Simulation summary

HSE06 run on Cs2TiGe3O9 (R32) finished: calculated lowest direct bandgap = 5.22 eV
HSE06 run on AgSCN (C2/c) finished: calculated lowest direct bandgap = 3.74 eV